DFT results

compound	space group	case	theory	density of states within about 0.2 eV of the Fermi energy [states/eV per atom]
Sn3Si2 (tin silicide)	R-3m, No. 166	biaxially strained by +1% in the (0001) plane	SCAN	0.033
intermetallic TiNb4	C2/m, No. 12	-1.6% strain applied along the [100] axis	TASK	1.294